GW (G0W0 from HSE06) predicts that Cd3Be3Se5Te [P3m1, no. 156] has a theoretical E_g (direct) of 2.368 eV.